SG4 predicts that a (100) slab of tetragonal intermetallic Ir3CuZn4 (space group I4/mmm) (8.4 Å film) has a work function of 4.70 eV.

r2SCAN+D3(BJ) gives a (11-20) slab of trigonal intermetallic MgYAu2Zn2 (space group P-3m1) (4.4 Å film) a work function of 4.14 eV.

HSE06 predicts that a (110) slab of tetragonal intermetallic Ta4Mn (space group I4/m) (10.2 Å film) has a work function of 4.19 eV.

r²SCAN predicts that a (100) film of BaGa3Al (about 11 Å thick, with In for the outermost Al) has a work function of 3.62 eV.

GGA-PBEsol predicts that the (110) surface of W5Ag2 (space group C2/m) (8.7 Å film) has a work function of 4.65 eV.

r2SCAN+SOC gives the (110) surface of MgTi4Rh5 (space group P4/mmm) (6.6 Å film) a work function of 4.38 eV.

HSE12s gives a (10-10) slab of hexagonal intermetallic Ba2LaAg6 (space group P6/mmm) (14.4 Å film) a work function of 2.83 eV.

LDA gives a freestanding sheet of monoclinic HfS2Te2Zr (space group Cm) (2 layers) a work function of 5.26 eV.

LDA gives a freestanding sheet of monoclinic MoNbS3Se (space group Pm) (4 layers) (remark: doubtful) a work function of 6.10 eV.

TM predicts that a (001) slab of monoclinic AsPtSb (space group P2_1/c) (6.3 Å film) has a work function of 4.87 eV.

r²SCAN gives the (010) surface of TaWMo2 (space group Immm) (11.2 Å film) a work function of 4.68 eV.

TASK predicts that a (110) slab of cubic intermetallic CaYIr (space group F-43m) (11.9 Å film) has a work function of 2.44 eV.

r2SCAN+SOC gives a (010) slab of orthorhombic intermetallic MoPd5 (space group Cmmm) (11.6 Å film) a work function of 4.54 eV.

HSE06 gives the (11-20) surface of ScVB4 (space group P6/mmm) (7.6 Å film) a work function of 4.53 eV.

r²SCAN predicts that a (111) slab of cubic intermetallic La2NiGa6 (space group Fm-3m) (10.2 Å film) has a work function of 3.80 eV.

HSE06 gives a (100) slab of monoclinic Mo2Ge3 (molybdenum germanide) (space group C2/m) (11.1 Å film) a work function of 4.93 eV.

r²SCAN gives a (110) slab of tetragonal intermetallic Y3Zn2Ga (space group P4/mmm) (5.0 Å film) a work function of 3.48 eV.

GGA-PBEsol gives a (010) slab of orthorhombic Hf2WTiO8 (hafnium tungsten titanium oxide) (space group Immm) (10.0 Å film) a work function of 4.98 eV.

GGA-PBEsol gives a (110) slab of tetragonal intermetallic Ba3Mg4La (space group P4/mmm) (11.7 Å film) a work function of 2.59 eV.

GGA-PBEsol gives a (001)-cut slab of intermetallic Hf2IrPd (about 9 Å thick (on the ordered crystal's own axes)) a work function of 4.19 eV.

HISS predicts that a (11-20) slab of rhombohedral intermetallic CoNiCu2 (space group R-3m) (6.2 Å film) (remark: doubtful: the cells may be in different spin or electronic states, so their differences needn't come from the stated change) has a work function of 4.17 eV.

rev-vdW-DF2 predicts that a (11-20) slab of trigonal AsBaSb (space group P3m1) (7.2 Å film) has a work function of 3.27 eV.

r²SCAN gives a (110) slab of tetragonal intermetallic TiMoSn (space group I4/mmm) (8.9 Å film) a work function of 4.49 eV.

GGA-PBEsol predicts that a (110) slab of tetragonal intermetallic Ba3Ca (space group P4/mmm) (10.1 Å film) has a work function of 2.50 eV.

HSE06 gives the (100) surface of ZrTi4Ir (space group C2/m) (4.0 Å film) a work function of 3.79 eV.

BEEF-vdW predicts that the (10-11) surface of Ru2IrO6 (space group P-3m1) (11.2 Å film) has a work function of 6.16 eV.

r²SCAN predicts that a (100) slab of D022-Ni3Ti (7.1 Å film) has a work function of 4.37 eV.

GGA-PBEsol predicts that the (110) surface of Ti4MnCo5 (space group P4/mmm) (6.2 Å film) has a work function of 4.35 eV.

GGA-PBEsol gives a (110) slab of tetragonal intermetallic RuRhPt2Al4 (space group P4mm) (10.9 Å film) a work function of 4.87 eV.

vdW-DF-cx predicts that a (100) slab of tetragonal intermetallic Y2HfRh2 (space group P4/mbm) (6.9 Å film) has a work function of 2.69 eV.

optB88-vdW predicts that the (101) surface of TiNb2 (space group I4/mmm) (12.4 Å film) has a work function of 3.22 eV.

GGA-PBEsol gives a (10-10) slab of rhombohedral intermetallic BaPd2Au (space group R-3m) (8.0 Å film) a work function of 3.76 eV.